First-principles data

We ran r2SCAN on CuPdPtSe4 (space group Imma) and found that its lightness (L*) is 77, its redness (a*) is -5, its b* (CIELAB color) is 2 and its CIE 1976 a,b chroma is 5.
When ThCoSiC (space group P4/nmm) is calculated with r2SCAN, the lightness (L*) is 69, the redness (a*) is 3, the b* (CIELAB color) is -3 and the CIE 1976 a,b chroma is 4.
We ran r²SCAN+rVV10 on ThSbSe (space group P4/nmm) and found that its lightness (L*) is 64, its redness (a*) is 2, its b* (CIELAB color) is -9 and its CIE 1976 a,b chroma is 9.
We ran r2SCAN on Sr2AgIn7 (space group P-4m2) and found that its lightness (L*) is 82, its redness (a*) is 4, its b* (CIELAB color) is -4 and its CIE 1976 a,b chroma is 6.
We ran r2SCAN on Sc2CS (space group P6_3/mmc) and found that its lightness (L*) is 69, its redness (a*) is -3, its b* (CIELAB color) is 3 and its CIE 1976 a,b chroma is 4.
When Y2ZnSe (space group Cmcm) is calculated with r2SCAN, the lightness (L*) is 72, the redness (a*) is 8, the b* (CIELAB color) is 24 and the CIE 1976 a,b chroma is 25.
When Mg4Ni3Rh (space group R-3m) is calculated with r2SCAN, the lightness (L*) is 81, the redness (a*) is 3, the b* (CIELAB color) is 13 and the CIE 1976 a,b chroma is 13.
When YHf2Cu6 (space group P6/mmm) is calculated with r2SCAN, the lightness (L*) is 84, the redness (a*) is 0.00, the b* (CIELAB color) is 16 and the CIE 1976 a,b chroma is 16.
We ran r2SCAN on CaLa3Zn2 (space group Pmc2_1) and found that its lightness (L*) is 84, its redness (a*) is -1, its b* (CIELAB color) is 3 and its CIE 1976 a,b chroma is 3.
When Ca3Rh2Zn4 (space group C2/m) is calculated with r2SCAN, the lightness (L*) is 81, the redness (a*) is 0.00, the b* (CIELAB color) is 2 and the CIE 1976 a,b chroma is 2.
We ran r2SCAN on LaPdSn (space group Pnma) and found that its lightness (L*) is 74, its redness (a*) is -4, its b* (CIELAB color) is 3 and its CIE 1976 a,b chroma is 5.
When Lu3Pd5 (space group Cmcm) is calculated with r2SCAN, the lightness (L*) is 75, the redness (a*) is 2, the b* (CIELAB color) is 2 and the CIE 1976 a,b chroma is 3.
We ran r2SCAN on Ti2FeAl2 (space group I41/amd) and found that its lightness (L*) is 80, its redness (a*) is 2, its b* (CIELAB color) is 1 and its CIE 1976 a,b chroma is 2.
When La3NiIr2Zn3 (space group P-62m) is calculated with r2SCAN, the lightness (L*) is 80, the redness (a*) is 2, the b* (CIELAB color) is 0.00 and the CIE 1976 a,b chroma is 2.
When Zr2As2TeS (space group Imm2) is calculated with r2SCAN, the lightness (L*) is 72, the redness (a*) is -1, the b* (CIELAB color) is 3 and the CIE 1976 a,b chroma is 3.
We ran r2SCAN on Ba2Pt6CuSi (space group R-3m) and found that its lightness (L*) is 78, its redness (a*) is 1, its b* (CIELAB color) is 1 and its CIE 1976 a,b chroma is 1.
When Ba3Ag2Sn2 (space group C2/m) is calculated with r2SCAN, the lightness (L*) is 74, the redness (a*) is -4, the b* (CIELAB color) is 9 and the CIE 1976 a,b chroma is 10.
We ran r2SCAN on Cu2ZrSi (space group Cmcm) and found that its lightness (L*) is 77, its redness (a*) is 0.00, its b* (CIELAB color) is 3 and its CIE 1976 a,b chroma is 3.
We ran r2SCAN on TaNb15 (space group Cmmm) and found that its lightness (L*) is 78, its redness (a*) is 2, its b* (CIELAB color) is -3 and its CIE 1976 a,b chroma is 4.
When ZnInSn (space group P-1) is calculated with r2SCAN, the lightness (L*) is 94, the redness (a*) is 1, the b* (CIELAB color) is 0.00 and the CIE 1976 a,b chroma is 1.
We ran r2SCAN on Ba2Ag5Al5 (space group Amm2) and found that its lightness (L*) is 80, its redness (a*) is 1, its b* (CIELAB color) is 0.00 and its CIE 1976 a,b chroma is 1.
We ran r2SCAN on Ho4RhCd (space group F-43m) and found that its lightness (L*) is 78, its redness (a*) is -2, its b* (CIELAB color) is -5 and its CIE 1976 a,b chroma is 5.
When Nb5Se4 (space group I4/m) is calculated with r2SCAN, the lightness (L*) is 76, the redness (a*) is 1, the b* (CIELAB color) is 2 and the CIE 1976 a,b chroma is 2.
We ran r2SCAN on CaAuGa2 (space group Cmcm) and found that its lightness (L*) is 79, its redness (a*) is 0.00, its b* (CIELAB color) is -2 and its CIE 1976 a,b chroma is 2.